DFT results

1. monoclinic HfO2(010) between TiN(001) electrodes with 3.7 more O per nm², Ti atom (bonded to 2 O at 1.88 to 2.03 Å and 5 N at 2.11 to 2.56 Å; bonded to the added O; 0.4 Å outside the electrode's outer plane) at interstitial O (1.7 Å into the monoclinic HfO2(010) from the electrode's outer plane) in a stack: r2SCAN ΔSCF (remark: atoms' shifts narrowly missed their lab check; one small model of the interface; includes a wider rearrangement of the stack) Ti 2p3/2 binding energy relative to the Fermi level, calibrated to one measured line 456.31 eV, Ti 2p CLS vs. the average BE in the defect-free electrode interior 1.34 eV
2. surface-bound CH3CCH on silicon-terminated NbSi2(10-12): rev-vdW-DF2 (remark: this method missed its lab check on binding energies) Gibbs free energy change on adsorption (harmonic) at 200 °C and 10 Pa -1.20 eV, Gibbs free energy change on adsorption (harmonic) at 300 °C and 10 Pa -0.93 eV, Gibbs free energy change on adsorption (harmonic) at 400 °C and 10 Pa -0.66 eV
3. molybdenum cluster (3 atoms) on SiO2 (α-cristobalite, (101) surface, 4.9 Si-CH3 per nm²): r2SCAN+rVV10 (remark: this method missed its lab check; reactions weren't searched for, so a lower one may exist) energy difference E(surface bonds broken) − E(lowest intact form) -0.98 eV
4. a-InGaZnO4 (cooling rate 3 K/ps), O atom (bonded to 2 In and 1 Ga at 1.81 to 2.12 Å), no defects, quench #1: r2SCAN with semicore states (remark: such values missed their lab check; a learned potential made the glass) nuclear quadrupole coupling constant C_Q of ¹⁷O 4.90 MHz
5. the gas-phase reaction CH3C(CH2)OH → CH2CCH2 + H2O: PBE0-D3(BJ) (remark: not checked against measurements) enthalpy change for the reaction at 298 K 131.0 kJ/mol, reaction entropy ΔS at T = 298 K and p = 1 bar 144 J/(mol K)
6. diamond cubic Si (Fd-3m), Au migration by the interstitial mechanism, path: the lowest for long-range travel, charge +1: GGA-PBEsol (remark: the same calculation in r2SCAN missed its lab check) lowest principal value of the migration dipole tensor, P_saddle − ⟨P_ground⟩ with the ground state averaged over its orientations (positive when it dilates the lattice) -3.0 eV, middle eigenvalue of ΔP = P_saddle − ⟨P_ground state⟩, with ⟨ ⟩ the average over orientations (positive for lattice expansion) -1.5 eV, largest principal value of the saddle-point elastic dipole tensor relative to the orientationally averaged ground-state dipole tensor (positive for lattice expansion) -1.5 eV
7. gas-phase dissociative ionization e⁻ + MgMe2 → MgMe⁺ + CH3 + 2 e⁻: PBE0-D3(BJ)//ωB97X-D3(BJ) (remark: not checked against measurements) thermochemical reaction threshold ΔE(0 K) 9.26 eV
8. Ru (ruthenium metal) (P63/mmc), substitutional vanadium atom: PBEsol + defect scattering theory average residual resistivity per at.% over crystal directions, dilute limit 2.13 μΩ cm per at.%
9. amorphous Ga-Zn oxide (Ga:Zn = 1:2), 24 Ga atoms, defect-free, quenched sample 1: r²SCAN (remark: not checked against measurements; a learned potential made the glass) mean Ga 1s core-level binding-energy shift in the initial-state approximation for the 21 sites bonded to 4 O, with respect to the mean of all Ga sites 0.00 eV, mean Ga 1s core-level binding-energy shift in the initial-state approximation for the 3 sites bonded to 5 O, with respect to the mean of all Ga sites 0.01 eV
10. isolated Cu adatom on Cu(100) with 0.25 ML of Cr substituted into the surface layer: transition-state theory on PBEsol (remark: not checked against measurements; the added element's arrangement is assumed) surface-diffusion hop rate per path, lowest-barrier direction, 25 °C 120 s⁻¹, surface-diffusion hop rate per path, lowest-barrier direction, 100 °C 16000 s⁻¹, surface-diffusion hop rate per path, lowest-barrier direction, 250 °C 4.1e+06 s⁻¹, surface-diffusion hop rate per path, lowest-barrier direction, 400 °C 8.9e+07 s⁻¹
11. reactant complex of the gas-phase protolysis Co(tmeda)Cl2 + HCOOH → Co(tmeda)(HCOO)Cl + HCl, quartet; tmeda: tetramethylethylenediamine: r2SCAN-D4//ωB97X-D3(BJ) (remark: not checked against measurements) H − H(separated reactants) at 298 K -55.7 kJ/mol
12. N(CH3)2-covered Si-terminated Mo3Si(110), slab cell with a surface area of 1.35 nm²: rev-vdW-DF2 work function at a coverage of 5.2 per nm² 3.42 eV, Δq_Bader per adsorbate (mean, negative for electron gain) at 5.2 nm⁻² -0.73 e, work function at a coverage of 5.9 per nm² 3.57 eV, Δq_Bader per adsorbate (mean, negative for electron gain) at 5.9 nm⁻² -0.73 e
13. hydroxylated (-111) surface of monoclinic ZrO2, with 4.5 bridging OH groups per nm², reaction RuCpEt(CO)2 → Ru(C5H5)(CO)2* + Et* (RuCpEt(CO)2 = dicarbonyl(cyclopentadienyl)(ethyl)ruthenium), surface cell area 1.33 nm², p = 10 Pa: transition-state theory on r2SCAN+rVV10 (remark: this method missed its lab check on sticking probabilities; a higher saddle may lie on the way; a lower path may exist; the saddle covers only part of the step; with estimated vibrations) log10 of the pre-exponential factor for the reaction from the adsorbed state in s⁻¹ at 250 °C 13.5, base-10 logarithm of the unimolecular rate constant from the adsorbed state in s⁻¹ at 250 °C -5.2
14. Se interstitial within a freestanding 1T-PtSe2 monolayer: r2SCAN+rVV10 (remark: the same atoms are lower as another defect; such values missed their lab check) (0/-1) CTL above the VBM 1.32 eV, (0/-1) CTL below the CBM 0.25 eV, vacuum-referenced (0/-1) charge transition level -4.63 eV
15. the reaction AlH3Cl* + MoOCl2* → MoHOCl2* + AlH2Cl* on Mo(110): optB88-vdW//rev-vdW-DF2 (remark: this method puts whole depositions too far uphill; a bond is so stretched that an adsorbate may be little more than its pieces; a pose with a barely broken bond is lower) ΔE of reaction with adsorbates at infinite separation -0.37 eV
16. an O vacancy in amorphous In-Ga-Zn oxide (In:Ga:Zn = 4:2:3): HSE06 (relaxed in HSE06) (remark: a learned potential made the glass; not checked against measurements) SD across samples of the long-range migration barrier (from the deepest site), charge +2 0.19 eV
17. Re7B3 (P63mc), r2SCAN structure: PBEsol + Boltzmann transport with a constant mean free path (remark: the same calculation in r2SCAN missed its lab check; a component's sign depends on the scattering that is assumed) weak-field ordinary Hall coefficient at 295 K with the magnetic field along the a axis 0.473 ×10⁻¹⁰ m³/C, ordinary Hall coefficient R0 in the low-field limit (T = 295 K, H ∥ c, negative for electrons) -2.09 ×10⁻¹⁰ m³/C, direction-averaged initial slope dρ_H/dB of the ordinary Hall resistivity at 295 K (negative if electron-like) -0.382 ×10⁻¹⁰ m³/C
18. bare CoSi2(111), ending in a Si-Co-Si trilayer, surface Co atom (bonded to 7 Si, and to N of the adsorbate; 0.5 Å below the adsorbate-free surface's top heavy atom) beside intact adsorbed NH2, coverage 0.91 per nm²: r2SCAN ΔSCF on r2SCAN+rVV10 geometries (remark: its lab check passed, but had no case like this; its calibration, in a metal, may not carry over) Co 2p3/2 binding energy (referenced to the Fermi level, calibrated to one measured line) 778.34 eV
19. the aqueous cleavage of the Si-Ge bond of SiHF2-GeH3 (a cluster model of SiGe) by water, 3 further explicit waters, in pure water, an alternative to the lowest path found, associative path: ωB97M-V/SMD//B3LYP-D4 (remark: this method missed its lab check; ωB97M-V's barriers for Ge and SiGe are far above those from measured etch rates) Δ‡G at 25 °C (greatest increase from the reactants or any preceding local minimum) 66.4 kJ/mol
20. gas-phase reaction CF3CHO → CF3CO + H: a collision-limit estimate on CCSD(T)//PBE0-D3(BJ) with Lindemann falloff (remark: not checked against measurements) log10 of the upper-bound first-order rate constant (s⁻¹) at 300 °C under 100 Pa of N2 -18.3
21. the gas-phase ion-pair formation e⁻ + GeCl3(dmp) → GeCl2(dmp)⁺ + Cl⁻ + e⁻, dmp: 3-dimethylaminopropyl: r2SCAN-D4//ωB97X-D3(BJ) (remark: not checked against measurements) thermochemical reaction threshold ΔE(0 K) 5.55 eV
22. Zn_Sn in free-standing monolayer SnO: HSE (remark: such sites, shapes and spins missed their lab check) net spin magnetic moment (q = 0) 0.0 μB, d_min(Zn–O) in charge state 0 1.98 Å, Bader charge on Zn (q = 0) 1.32 e, net spin magnetic moment (q = -1) 1 μB, d_min(Zn–O) in charge state -1 2.15 Å, Bader charge on Zn (q = -1) 0.75 e
23. wurtzite gallium(III) nitride, (V_Ga–Fe_Ga) defect complex, charge -3, spin 5/2, about C1 symmetry, nucleus: Ga with 4 N at 1.92 to 1.96 Å, 3.2 Å from the atom with the most spin, the lower in isotropic coupling's size of 2 such: r2SCAN on HSE06 geometries ⁶⁹Ga quadrupole coupling constant -8.00 MHz, Voronoi spin population of the atom 0.010 electrons
24. amorphous HfO2 with 6.7 OH per nm², reaction O-H* + HfCp2Me2 → O-Hf(C5H5)Me2* + CpH (HfCp2Me2 = bis(cyclopentadienyl)dimethylhafnium), 1.19 nm² cell, gas at 10 Pa: transition-state theory on ωB97M-V//r2SCAN+rVV10 (remark: r2SCAN+rVV10 missed its lab check on sticking probabilities; one patch of a glass that a learned potential made; with estimated vibrations) base-10 logarithm of the unimolecular rate constant from the adsorbed state in s⁻¹ at 250 °C -1.7